Calculated properties

| Crystal | Space group | Method | Imaginary dielectric function ε_2 (interband only) at 0.5 eV | Imaginary dielectric function ε_2 (interband only) at 0.75 eV | Imaginary dielectric function ε_2 (interband only) at 1 eV | Imaginary dielectric function ε_2 (interband only) at 1.25 eV | Imaginary dielectric function ε_2 (interband only) at 1.5 eV | Imaginary dielectric function ε_2 (interband only) at 2 eV |
|---|---|---|---|---|---|---|---|---|
| YB12 | Fm-3m | DFT (r2SCAN) | 6.4 | 6.5 | 5.7 | 2.3 | 1.2 | 5.5 |